Calculations on SrCaAt4 (space group P2/m, #10) with r²SCAN shifted to the HSE06 gap + SOC yield a direct optical absorption onset E_onset at 1 μm⁻¹ of 3.01 eV, a calculated absorption threshold measured from the band-gap energy of 0.15 eV, a direct optical absorption onset E_onset at 10 μm⁻¹ of 3.84 eV, an α at 589 nm (direct transitions only) of 0.00 per μm and an ideal PCE at 0.5 μm absorber thickness (direct transitions only) of 4.5 %.
Calculations on Ba3Fe(BO3)3 (space group R-3, #148) with r²SCAN+U shifted to the HSE06 gap yield a direct optical absorption onset E_onset at 1 μm⁻¹ of 3.74 eV, a calculated absorption threshold measured from the band-gap energy of 0.02 eV, a direct optical absorption onset E_onset at 10 μm⁻¹ of 4.17 eV, an α at 589 nm (direct transitions only) of 0.00 per μm and an ideal PCE at 0.5 μm absorber thickness (direct transitions only) of 0.4 %.